Computed values

- Cu₃Ni₂Co (Pmmm, orthorhombic): EAM (force field) (remark: without LO-TO splitting) highest-frequency Γ mode without LO–TO splitting 301 1/cm
- Bi₂BrI₂Cl₃, 2D sheet: PBEsol alloy formation energy referenced to the corresponding Bi₂BrI₅ and Bi₂BrCl₅ sheets 5.577 meV per atom
- WMoSeTe3 (Pm): HSE06@PBE calculated band gap 1.1 eV
- VS₂O₈ (R3, rhombohedral), neutral Li interstitial, 33-atom supercell: r²SCAN+D3(BJ) total spin moment per cell 4 μ_B, maximum local spin moment 1.291 μ_B
- silver(I) sulfide (Ag₂S) (Cmcm, orthorhombic): HSE06@PBE calculated maximum bandgap in the neighbourhood of the Fermi energy 2.144 eV, calculated occupied-unoccupied gap 2.144 eV; vs observed: Ag2S (α, monoclinic): band gap 1.0 eV (298 K, approximate value)
- MgCu3 (R-3m), (11-20) surface, 8.1 Å film: PBEsol average distance from each atom to its closest neighbor 2.477 Å, film thickness (nucleus to nucleus) 7.725 Å, minimum atomic pair distance r_min 2.395 Å
- manganese monosulfide (MnS) (Fm3̄m, cubic), (110)-oriented surface, film 8.5 angstroms in thickness: LDA surface energy per unit area 1.0 J m⁻²
- Al₃CoRu₂(100) slab (Cmmm, orthorhombic), film 6.2 angstroms in thickness: SevenNet-0 (machine-learned potential) surface energy per unit area 2.3 J m⁻²
- Al₂Ga₂P₃As(010) slab (Cm, monoclinic), film 3.9 angstroms in thickness: r2SCAN surface energy per unit area 0.7 J m⁻²
- VAlC₂ (P6₃mc, hexagonal), neutral Al-site vacancy, supercell size: 32 atoms, reference: pure elements: PBEsol energy of formation 6.7 eV
- Sn2Si3C4Ge (P3m1), (11-20) surface, 5.2 Å film: r2SCAN (remark: doubtful: it includes the strain energy of another functional's geometry) surface energy per unit area 1.3 J m⁻²
- chalcopyrite silver gallium diselenide(110) slab (I4̄2d, tetragonal), film 4.2 angstroms in thickness: HSE06@PBE ionization potential (IP) 6.7 eV
- VBiC₂ (P6₃mc, hexagonal), 2D sheet, 1-layer-thick film: PBE+D3(BJ) energy of cleavage 0.6 J m⁻²
- BZO (BaZrO₃) (I4/mcm, tetragonal), neutral Zr-site vacancy, 30-atom supercell: PBE total spin moment per cell 4 μ_B, maximum local spin moment 0.459 μ_B
- AlWTiC (P3̄m1, trigonal), substitutional Zn impurity at the Al site, x_Zn = 25%: PBEsol density of states within about 0.4 eV of the Fermi energy 0.407 states/eV per atom
- Li4H8O4Br3Cl (Pm): PBEsol ΔEf -1.4 eV per atom